Simulation summary

- 1T-TiSe2 (space group P-3m1), sheet, 3 layers: LDA density of states within about 0.2 eV of the Fermi level 0.310 states/eV per atom
- 3R-Nb₂CS₂, nanosheet, 1-layer-thick film: r²SCAN+D3(BJ) density of states within about 0.2 eV of the Fermi level 0.301 states/eV per atom
- Ba2BiTaO6 (space group C2/m), (010) surface, 9.0 Å film: AM05 (remark: doubtful: it includes the strain energy of another functional's geometry) surface energy 0.97 J/m2
- GaAgSeTe (space group P3m1), (112̄0) surface plane, d_slab = 5.8 Å: PBE+D3(BJ) electron affinity 4.29 eV
- tantalum molybdenum selenide (TaMoSe₄) (space group P6̄m2), As substituting for Se (next to 3 Ta), 1 in every 16 substituted: PBE+D3(BJ) density of states within about 0.4 eV of the Fermi level 0.394 states/eV per atom
- tin lead selenide (SnPbSe₂) (space group P4/mmm): PBEsol density 7.350 g/cm³, mean distance to the nearest neighbour 3.011 Å, mean distance from Pb to its 6 nearest neighbours 3.012 Å, mean distance from Sn to its 6 nearest neighbours 3.012 Å
- corundum-type Ti₂O₃ (space group R3̄c), (0001) surface plane, d_slab = 7.0 Å: AM05 work function 2.56 eV; vs observed: Ti2O3 (R-3c): work function = 3.9 eV (single crystal, (10-12) face, UHV cleaved)
- gallium aluminum antimonide (Ga₂AlSb₃) (space group I4̄m2): r2SCAN lattice constant a 4.361 Å, lattice constant c 18.36 Å, density 5.056 g/cm³, mean distance to the nearest neighbour 2.662 Å, shortest distance between two atoms 2.659 Å
- 2H-WS₂, neutral interstitial Cu atom, supercell size: 24 atoms, chemical potential limit: W-rich: r2SCAN (remark: doubtful: it includes the strain energy of another functional's geometry) formation energy 1.84 eV
- Zr₆CO (space group P312): r2SCAN density of states within about 0.4 eV of the Fermi level 0.659 states/eV per atom, energy of mixing from Zr3O and Zr3C in the P6322 structure -30.26 meV/atom
- Mg₁₂Co₅Ni intermetallic (space group C222): PBEsol density 3.583 g/cm³, mean distance to the nearest neighbour 2.606 Å, lattice constant a 5.159 Å, lattice constant b 8.743 Å, lattice constant c 13.26 Å, mean distance from Ni to its 10 nearest neighbours 2.620 Å
- ZrBr₂Cl₂ (space group P2): PBE+D3(BJ) formation energy -1.80 eV/atom